Simulation summary

Crystal, Theory, Remark, Result
amorphous Sb53Se34Te13, r2SCAN with HSE06's shift, "a learned potential made the glass; this method failed a lab check: Tauc gap, between like materials", calculated Tauc-plot optical bandgap 0.646 eV
amorphous Al79Hf21 oxynitride with 46% N, r2SCAN with HSE06's shift, a learned potential made the glass, calculated Tauc-plot optical bandgap 4.19 eV; refractive index at 633 nm 2.022